Computed values

Task: estimate the RPBE//rev-vdW-DF2 result for the reaction Ti(N(CH3)2)2Cl2* → Ti(CH3NCH2)(N(CH3)2)Cl2* + H* on Al-terminated γ-TiAl(110) precovered with 6.6 H per nm² (1.37 nm² cell) (remark: the layer has a lower arrangement that the search missed; counts from the reactant's rearranged layer; the top may be too high, as its layer is in a higher form than the reactant's).
Answer: ETS relative to the gas-phase reactant 1.11 eV and coverage-induced shift of the transition-state energy from its clean-surface value, both relative to the gas phase 0.06 eV

Q: What does RPBE//rev-vdW-DF2 give for the reaction Ir(C2H4)2(acac)* → Ir(CH3C(O)CC(CH3)O)(C2H4)2* + H* on Ir(111) precovered with 5.6 CO per nm² (1.61 nm² cell, acac: acetylacetonate) (remark: the barrier may be too high, as the path starts above the reactants' lowest state)?
A: The ETS relative to the gas-phase reactant is 3.51 eV.

Q: What does optB88-vdW//rev-vdW-DF2 give for the reaction CH3CH(CH3)OH* → CH3C(CH3)OH* + H* on Mo(110) precovered with 1.8 CH2CHCHCH2 per nm² (1.12 nm² cell) (remark: the same calculation in rev-vdW-DF2 missed its lab check on clean surfaces' barriers; the layer has a lower arrangement that the search missed; any barrier to entering the layer is left out)?
A: The ETS relative to the gas-phase reactant is 0.10 eV.

Task: estimate the optB88-vdW//rev-vdW-DF2 result for SiHCl₃* → SiCl₃* + H* on Si-terminated C54-TiSi₂(111) with preadsorbed CH₃ at 8.8 nm⁻² (1.36 nm² cell) (remark: the same calculation in rev-vdW-DF2 missed its lab check on clean surfaces' barriers; the barrier may be too high, as the path starts above the reactants' lowest state; the surface itself rearranges; the layer rearranges into a higher form than its reference, and a lower one may exist; may include a further rebuilding of the surface; a lower path, on which other bonds change too, may exist; the barrier may be too low, as DFT didn't follow the whole path).
Answer: ETS relative to the gas-phase reactant 1.14 eV

Task: estimate the RPBE//rev-vdW-DF2 result for the reaction Co(iPr-amd)2* → Co(CH3CH(CH3)NC(CH3)NC(CH3)CH3)(iPr-amd)* + H* on Co/Si-terminated CoSi(100) precovered with 0.6 iPr-amd per nm² (1.56 nm² cell, iPr-amd: N,N'-diisopropylacetamidinate) (remark: DFT didn't follow the whole path; may be bound too weakly, as this method favours another spin).
Answer: ETS relative to the gas-phase reactant 3.72 eV and coverage-induced shift of the transition-state energy from its clean-surface value, both relative to the gas phase 3.13 eV

Task: estimate the rev-vdW-DF2 result for the reaction Ru(CH2CHCHCH2)(PhEt)* → Ru(CH2CHCHCH)(PhEt)* + H* on Ru(0001) precovered with 5.0 O per nm² (1.59 nm² cell, PhEt: ethylbenzene) (remark: this method missed its lab check on clean surfaces' barriers).
Answer: ETS relative to the gas-phase reactant -2.04 eV and coverage-induced shift of the transition-state energy from its clean-surface value, both relative to the gas phase 1.03 eV

Task: estimate the r2SCAN+rVV10//rev-vdW-DF2 result for the reaction Ni(CH2CHCH2)(Cp)* → Ni(cyclo[CCHCHCHCH])(CH2CHCH2)* + H* on Ni/Si-terminated NiSi(111) precovered with 2.6 N(CH3)2 per nm² (1.16 nm² cell) (remark: the same calculation in rev-vdW-DF2 missed its lab check on clean surfaces' barriers; the barrier may be too high, as the path starts above the reactants' lowest state; the layer rearranges into a higher form than its reference, and a lower one may exist; any barrier to entering the layer is left out).
Answer: ETS relative to the gas-phase reactant -0.40 eV

Q: What does optB88-vdW//rev-vdW-DF2 give for the reaction H2O2* → 2 OH* on Rh(111) precovered with 1.3 hfac per nm² (1.57 nm² cell, hfac: hexafluoroacetylacetonate) (remark: the same calculation in rev-vdW-DF2 missed its lab check on clean surfaces' barriers; any barrier to entering the layer is left out; the saddle is mainly another motion than the bond's breaking)?
A: The ETS relative to the gas-phase reactant is -1.06 eV.

Task: estimate the optB88-vdW//rev-vdW-DF2 result for the reaction Si3H8* → SiH3SiHSiH3* + H* on Si-terminated IrSi(011) (axes b < a < c) precovered with 2.5 CH2CHCH2 per nm² (1.57 nm² cell) (remark: the same calculation in rev-vdW-DF2 missed its lab check on clean surfaces' barriers; the layer rearranges into a higher form than its reference, and a lower one may exist).
Answer: ETS relative to the gas-phase reactant 0.46 eV

Task: estimate the RPBE//rev-vdW-DF2 result for the reaction Ni(iPr-amd)2* → Ni(iPr-amd)* + iPr-amd* on Al/Ni-terminated NiAl(110) precovered with 2.4 CH3 per nm² (1.64 nm² cell, iPr-amd: N,N'-diisopropylacetamidinate) (remark: any barrier to entering the layer is left out; only an estimate, as no saddle converged).
Answer: ETS relative to the gas-phase reactant 1.90 eV

Q: What does rev-vdW-DF2 give for SiH₃N(CH₃)₂* dissociation into SiH₂N(CH₃)₂* and H* on the Si-terminated (112) surface of tetragonal MoSi₂ with 14.5 preadsorbed F atoms per nm² (1.24 nm² cell) (remark: this method missed its lab check on clean surfaces' barriers; the layer has a lower arrangement that the search missed; the barrier may be too high, as the path starts above the reactants' lowest state; the surface itself rearranges; the layer rearranges into a higher form than its reference, and a lower one may exist; may include a further rebuilding of the surface)?
A: The ETS relative to the gas-phase reactant is 0.55 eV and the coverage-induced shift of the transition-state energy from its clean-surface value, both relative to the gas phase is 1.43 eV.

Q: What does r2SCAN+rVV10//rev-vdW-DF2 give for the reaction HCl* → Cl* + H* on Ni-terminated δ-Ni2Si(100) (axes b < a < c) precovered with 2.9 PF3 per nm² (1.05 nm² cell) (remark: the same calculation in rev-vdW-DF2 missed its lab check on clean surfaces' barriers; any barrier to entering the layer is left out)?
A: The ETS relative to the gas-phase reactant is -0.58 eV.

Q: What does optB88-vdW//rev-vdW-DF2 give for the reaction SiH3Cl* → SiH2Cl* + H* on Si-terminated MnP-type RhSi(011) (axes b < a < c) precovered with 10.1 F per nm² (1.58 nm² cell) (remark: the same calculation in rev-vdW-DF2 missed its lab check on clean surfaces' barriers; the layer has a lower arrangement that the search missed; the saddle has no imaginary mode on a rigid slab; the surface itself rearranges; counts from the reactant's rearranged layer; may include a further rebuilding of the surface; any barrier to entering the layer is left out; the saddle is mainly another motion than the bond's breaking)?
A: The ETS relative to the gas-phase reactant is -0.54 eV.

Task: estimate the optB88-vdW//rev-vdW-DF2 result for AlH(CH₃)₂* → Al(CH₃)₂* + H* on Cl-precovered Al/Sc-terminated Al₃Sc(111) (8.6 Cl/nm²) (1.16 nm² cell) (remark: the same calculation in rev-vdW-DF2 missed its lab check on clean surfaces' barriers; the saddle has no imaginary mode on a rigid slab; the layer rearranges into a higher form than its reference, and a lower one may exist; any barrier to entering the layer is left out).
Answer: ETS relative to the gas-phase reactant -1.31 eV

Q: What does rev-vdW-DF2 give for the reaction Ru(C6H6)(chd)* → Ru(chd)* + C6H6* on Al-terminated RuAl(100) precovered with 22.3 Ru per nm² (1.61 nm² cell, chd: 1,3-cyclohexadiene) (remark: this method missed its lab check on clean surfaces' barriers; the saddle has no imaginary mode on a rigid slab; the program warned about an electronic state; the search may have missed a lower arrangement of the layer; an earlier saddle may be higher)?
A: The ETS relative to the gas-phase reactant is -6.68 eV.

Task: estimate the optB88-vdW//rev-vdW-DF2 result for the reaction Cu(Me-amd)* → Cu* + Me-amd* on Al-terminated θ-CuAl2(001) precovered with 2.7 CH3CH(CH2)CH3 per nm² (1.46 nm² cell, Me-amd: N,N'-dimethylacetamidinate) (remark: the same calculation in rev-vdW-DF2 missed its lab check on clean surfaces' barriers; the saddle has no imaginary mode on a rigid slab; the surface itself rearranges; the search may have missed a lower arrangement of the layer).
Answer: ETS relative to the gas-phase reactant -4.52 eV

Q: What does r2SCAN+rVV10//rev-vdW-DF2 give for the reaction SiO* → O* + Si* on Si-terminated Mo3Si(110) precovered with 17.7 Si per nm² (1.35 nm² cell) (remark: the same calculation in rev-vdW-DF2 missed its lab check on clean surfaces' barriers; the barrier may be too high, as the path starts above the reactants' lowest state; the search may have missed a lower arrangement of the layer)?
A: The ETS relative to the gas-phase reactant is -2.18 eV and the coverage-induced shift of the transition-state energy from its clean-surface value, both relative to the gas phase is 0.09 eV.

Task: estimate the RPBE//rev-vdW-DF2 result for SiH₃N(CH₃)₂* → SiH₂N(CH₃)₂* + H* on the Si-terminated CoSi₂(111) surface with 1.3 iPr-amd/nm² preadsorbed (1.49 nm² cell, iPr-amd: N,N'-diisopropylacetamidinate) (remark: any barrier to entering the layer is left out).
Answer: ETS relative to the gas-phase reactant 2.24 eV

Q: What does RPBE//rev-vdW-DF2 give for SiI₃CH₃* dissociation into CH₃* + SiI₃* on ScSi(010) with a mixed Sc/Si termination (c < a < b) (remark: it probably has a faster way to split; only an estimate, as no saddle converged; a reactant or product has no intact minimum)?
A: The ETS relative to the gas-phase reactant is -0.31 eV.

Task: estimate the RPBE//rev-vdW-DF2 result for the reaction Ti(N(CH3)2)2Cl2* → Ti(N(CH3)2)2Cl* + Cl* on Al-terminated Al3Ti(110) precovered with 7.1 CH3 per nm² (1.4 nm² cell) (remark: the layer has a lower arrangement that the search missed; the layer rearranges into a higher form than its reference, and a lower one may exist; the search may have missed a lower arrangement of the layer; the layer is metastable; any barrier to entering the layer is left out; only an estimate, as no saddle converged).
Answer: ETS relative to the gas-phase reactant 1.97 eV